Calculated properties

[r2SCAN] Mg3Au2Zn4 in C2/m, No. 12, zinc-site mercury (next to 2 Au, 6 Mg and 2 Zn), sublattice concentration 1/16: substitution energy E_sub = 0.06 eV